Computed values

PBEsol gives Mg2AgGaSe4(100) surface in I-42m (t_film = 8.9 Å) a computed band gap of 1.15 eV.